DFT results

Calculations on Hf$_9$Se$_2$S$_{16}$ (space group R3m) (distant dopant pair) with SCAN+rVV10 (remark: doubtful: it includes the strain energy of another functional's geometry) yield an E$_{int}$ of the pair (< 0 for attraction) of -0.003 eV.
With r2SCAN+D3(BJ)-ATM, we obtain for Na$_6$Ca$_3$Ge$_3$Se$_2$Br$_{16}$ (space group P1) (distant dopant pair) an E$_{int}$ of the pair (< 0 for attraction) of -0.045 eV.
Calculations on Ca$_4$Ta$_4$SO$_{13}$ (space group Pmm2) (middle dopant pair) with vdW-DF3-opt2 (remark: doubtful: it includes the strain energy of another functional's geometry) yield an E$_{int}$ of the pair (< 0 for attraction) of -2.085 eV.
Calculations on CaSb$_7$Te$_6$ (space group Cm) (middle dopant pair) with PET-MAD-S 1.6 (machine-learned potential) yield an E$_{int}$ of the pair (< 0 for attraction) of 1.827 eV.
With PET-MAD-S 1.6 (machine-learned potential), we obtain for TaIr$_8$Al$_{27}$ (space group R3m) (distant dopant pair) an E$_{int}$ of the pair (< 0 for attraction) of 0.134 eV.
Calculations on LaY$_5$Ta$_2$O$_{14}$ (space group C2/m) (distant dopant pair) with SCAN+rVV10 (remark: doubtful: it includes the strain energy of another functional's geometry) yield an E$_{int}$ of the pair (< 0 for attraction) of -0.026 eV.
With r2SCAN+SOC, we obtain for Ti$_4$Nb$_4$Mo$_7$Pb (space group Imma) (distant dopant pair) (remark: doubtful: it includes the strain energy of another functional's geometry) an E$_{int}$ of the pair (< 0 for attraction) of 0.500 eV.
With DFT (r2SCAN), we obtain for V8CdIr7 (space group Fmmm) (close pair) (remark: doubtful) an E$_{int}$ of the pair (< 0 for attraction) of 0.059 eV.